[r2SCAN+D3(BJ)] ordered Ta0.25Nb0.75S2 in Imm2, #44, at 3 GPa: lattice constant a = 3.297 Å, cell length b = 22.99 Å, unit-cell edge length c = 5.721 Å, density = 5.485 g/cm³, mean nearest-neighbor separation = 2.451 Å
[SevenNet-0 (machine-learned potential)] ordered Li0.5Na0.5TaO3 in Amm2, #38: ΔHf = -2.66 eV per atom
[r2SCAN meta-GGA] TaCs2OBr5 in I4mm, #107, at 3 GPa: calculated minimum direct energy gap = 2.092 eV
[OFR2] MnF3 in Pm-3m, #221, spins ferromagnetic: calculated band gap = 0.00 eV
[DFT (PBEsol)] Ba2HgAs2 in Cmc21, -0.8% biaxial strain in the (001) plane: cell volume per atom = 31.2 A^3/atom
[r2SCAN meta-GGA] C4H8N3O4As in P1, #1 (remark: doubtful: it includes the strain energy of another functional's geometry): ΔHf = -0.52 eV per atom
[r2SCAN+rVV10] Pb11SnAu2Ni6 in Pm, #6: cell volume per atom = 21.9 A^3/atom
[r2SCAN+SOC] CrLiSe2 in R-3m, #166: magnetic moment = 0.75 μB/atom
[PET-OMat-S (machine-learned potential)] Sn6BiAs in R3m (remark: without LO-TO splitting): maximum zone-center phonon frequency (no LO-TO splitting) = 156 cm-1
[MACE-MPA-0 (machine-learned potential)] CrCuIn2S4 in Amm2, #38: min. optical phonon freq. at Γ (imag. as negative) = 41.32 cm-1
[WC] ZrAl2CaO6 in R32, #155 (remark: doubtful: it includes the strain energy of another functional's geometry): ΔHf = -3.26 eV per atom
[r2SCAN meta-GGA] MgBeZn4S6 in Cm, -2% uniaxial strain along [100]: cell volume per atom = 18.9 A^3/atom
[rVV10] C8O4Te2 in Pnnm, #58, +1% biaxial strain in the (001) plane (remark: without LO-TO splitting): maximum zone-center phonon frequency (no LO-TO splitting) = 1735 cm-1
[MACE-MPA-0 (machine-learned potential)] Ni9CoMn2 in P4/mmm, #123: elastic stiffness constant C44 = 128.3 GPa, Poisson's ratio νH in the Hill approximation = 0.280, longitudinal sound velocity vl (polycrystalline) = 6.236 km/s, polycrystalline shear wave velocity = 3.449 km/s, θD from elastic constants = 509.8 K
[r2SCAN meta-GGA] orthorhombic CsPbBr3 in Pnma, -2.4% uniaxial strain along [010], other dimensions held: onset of the high-absorption region (α ≥ 10/μm) = 4.201 eV, optical reflectance for 589 nm light = 12.74 %, optical constant n at 589 nm = 2.110, Im(ñ) at 589 nm = 0.000, optical constant n at 193 nm = 1.311, Im(ñ) at 193 nm = 1.502
[GLLB-SC] ordered InAs0.5P0.5 in P1, #1: calculated band gap = 0.65 eV